At the PBEsol level, Si5C4Ge (No. 160) (at 5 GPa) shows a lattice parameter a of 3.014 Å, a c-axis lattice parameter of 45.57 Å, a ρ of 3.629 g/cc and a mean nearest-neighbor separation of 1.917 Å.